First-principles data

With r2SCAN+rVV10 with PBEsol's Born charges and ε∞, we obtain for the 8-formula-unit SrZrO3 perovskite supercell with 6 Sn substituted for Zr (constant-strain, single-domain values at 0 K for one stress-free quasirandom P21/m structure, pseudocubic axes ordered a ≤ b ≤ c) (remark: this method missed its lab check) an orientationally averaged static dielectric constant of 18.7, a static relative permittivity along the a axis of 18.4, a total (electronic + ionic) dielectric constant along b of 18.0 and a static εr along c of 19.7. Calculations on the reaction O(surface) + 2 HCl(g) → 2 Cl(surface) + H2O(g) on Cl-substituted rutile GeO2(110) (initially bare, 1.9 O/nm² replaced, 2 Cl per O) (1.07 nm² slab cell) with rev-vdW-DF2//r2SCAN+rVV10 (remark: not checked against measurements; sensitive to the slab's thickness) yield a mean reaction energy between zero coverage and this coverage of -1.08 eV and a mean energy of reaction for raising the coverage from 0.9 per nm² to this value of -1.07 eV. Calculations on an As substitutional on Bi in rhombohedral Bi2Se3 (chemical potentials referenced to the elemental phases) with r2SCAN+rVV10 with HSE06 band edges (remark: not checked against measurements) yield an E_form (EF at midgap) of 0.91 eV and a defect charge state q (EF at midgap) of 0.00 e. With DD-PBE0 on HSE06 geometries, we obtain for Al on Zn's site next to Li on Zn's site in InGaZnO4 (P2/m) (Ga and Zn ordered in rows, charge +1, spin 1/2, about C1 symmetry, nucleus: Zn with 4 O at 1.96 to 2.04 Å, 2.04 Å from the atom with the most spin) a CQ(⁶⁷Zn) of 14.2 MHz and a spin-up minus spin-down electron count in the atom's Voronoi cell of -0.002 electrons.